DFT results

With DFT-HSE06, we obtain for CsK$_{2}$Li$_{3}$Se$_{3}$O$_{12}$ (space group Imm2) a mean distance from K to its 16 nearest neighbours of 3.405 Å.